Computed values

Crystal  Symmetry  Method  Result
Fe3RhPd2  Cmmm  r2SCAN  mean net atomic charge of Fe from Bader analysis 0.62 e; mean net atomic charge of Rh from Bader analysis -0.61 e; mean net atomic charge of Pd from Bader analysis -0.62 e
Ga(NH3)2Cl3  C2/m  r2SCAN+rVV10  mean net atomic charge of Ga from Bader analysis 1.77 e; mean net atomic charge of N from Bader analysis -1.20 e; mean net atomic charge of H from Bader analysis 0.46 e; mean net atomic charge of Cl from Bader analysis -0.70 e
CaIrInSn  Cmc2_1  r2SCAN  mean net atomic charge of Ca from Bader analysis 1.39 e; mean net atomic charge of Ir from Bader analysis -1.61 e; mean net atomic charge of In from Bader analysis 0.16 e; mean net atomic charge of Sn from Bader analysis 0.05 e
La8CoAl2  C2/m  r2SCAN  mean net atomic charge of La from Bader analysis 0.63 e; mean net atomic charge of Co from Bader analysis -1.73 e; mean net atomic charge of Al from Bader analysis -1.66 e
Cs3LaF6  C2/m  r2SCAN  mean net atomic charge of Cs from Bader analysis 0.92 e; mean net atomic charge of La from Bader analysis 2.31 e; mean net atomic charge of F from Bader analysis -0.84 e
LaWO4Br  C2/m  r2SCAN  mean net atomic charge of La from Bader analysis 2.25 e; mean net atomic charge of W from Bader analysis 2.98 e; mean net atomic charge of O from Bader analysis -1.13 e; mean net atomic charge of Br from Bader analysis -0.70 e
Ba2YInO5  Cmc2_1  r2SCAN  mean net atomic charge of Ba from Bader analysis 1.53 e; mean net atomic charge of Y from Bader analysis 2.18 e; mean net atomic charge of In from Bader analysis 1.81 e; mean net atomic charge of O from Bader analysis -1.41 e
CuGa2Cl8  P21/c  r2SCAN+U+rVV10  mean net atomic charge of Cu from Bader analysis 1.03 e; mean net atomic charge of Ga from Bader analysis 1.64 e; mean net atomic charge of Cl from Bader analysis -0.54 e
Th7Os3  P63mc  r2SCAN  mean net atomic charge of Th from Bader analysis 0.94 e; mean net atomic charge of Os from Bader analysis -2.19 e
TlTmSe2  R-3m  r2SCAN+rVV10  mean net atomic charge of Tl from Bader analysis 0.58 e; mean net atomic charge of Tm from Bader analysis 1.90 e; mean net atomic charge of Se from Bader analysis -1.24 e
C5H5CdCl3N4  P21/c  r2SCAN+rVV10  mean net atomic charge of Cd from Bader analysis 1.20 e; mean net atomic charge of C from Bader analysis 0.77 e; mean net atomic charge of N from Bader analysis -1.06 e; mean net atomic charge of H from Bader analysis 0.24 e; mean net atomic charge of Cl from Bader analysis -0.67 e
Tl5YCl8  C2  r2SCAN+rVV10  mean net atomic charge of Tl from Bader analysis 0.74 e; mean net atomic charge of Y from Bader analysis 2.18 e; mean net atomic charge of Cl from Bader analysis -0.74 e
Mg3Pt3Al  Cmmm  r2SCAN  mean net atomic charge of Mg from Bader analysis 1.58 e; mean net atomic charge of Pt from Bader analysis -2.19 e; mean net atomic charge of Al from Bader analysis 1.84 e
ScMgAu2Si2  P-6m2  r2SCAN  mean net atomic charge of Sc from Bader analysis 1.57 e; mean net atomic charge of Mg from Bader analysis 1.64 e; mean net atomic charge of Au from Bader analysis -1.53 e; mean net atomic charge of Si from Bader analysis -0.08 e
NbVRh6  P4/mmm  r2SCAN  mean net atomic charge of Nb from Bader analysis 1.50 e; mean net atomic charge of V from Bader analysis 1.29 e; mean net atomic charge of Rh from Bader analysis -0.47 e
C8H10N4  P2_1/c  r2SCAN+rVV10  mean net atomic charge of C from Bader analysis 0.29 e; mean net atomic charge of H from Bader analysis 0.29 e; mean net atomic charge of N from Bader analysis -1.30 e
FrBiHgTe3  Cmcm  r2SCAN+rVV10  mean net atomic charge of Fr from Bader analysis 0.78 e; mean net atomic charge of Bi from Bader analysis 0.88 e; mean net atomic charge of Hg from Bader analysis 0.08 e; mean net atomic charge of Te from Bader analysis -0.58 e
CaMn2Sb2  P-3m1  r2SCAN+rVV10  mean net atomic charge of Ca from Bader analysis 1.43 e; mean net atomic charge of Mn from Bader analysis 0.73 e; mean net atomic charge of Sb from Bader analysis -1.45 e
Na2CuAuTe2  P-6m2  r2SCAN+rVV10  mean net atomic charge of Na from Bader analysis 0.86 e; mean net atomic charge of Cu from Bader analysis 0.08 e; mean net atomic charge of Au from Bader analysis -0.52 e; mean net atomic charge of Te from Bader analysis -0.64 e
Zr2Ti3Bi2  C2/m  r2SCAN  mean net atomic charge of Zr from Bader analysis 0.68 e; mean net atomic charge of Ti from Bader analysis 0.57 e; mean net atomic charge of Bi from Bader analysis -1.54 e
VWMn4  F-43m  r2SCAN  mean net atomic charge of V from Bader analysis 0.98 e; mean net atomic charge of W from Bader analysis -0.16 e; mean net atomic charge of Mn from Bader analysis -0.21 e
InGeTaS5  P-1  r2SCAN  mean net atomic charge of In from Bader analysis 0.73 e; mean net atomic charge of Ge from Bader analysis 1.41 e; mean net atomic charge of Ta from Bader analysis 2.20 e; mean net atomic charge of S from Bader analysis -0.87 e
SrBiGaO4  Cmcm  r2SCAN  mean net atomic charge of Sr from Bader analysis 1.65 e; mean net atomic charge of Bi from Bader analysis 1.84 e; mean net atomic charge of Ga from Bader analysis 1.85 e; mean net atomic charge of O from Bader analysis -1.33 e
CrGeS3  R-3  r2SCAN+rVV10  mean net atomic charge of Cr from Bader analysis 1.40 e; mean net atomic charge of Ge from Bader analysis 1.04 e; mean net atomic charge of S from Bader analysis -0.81 e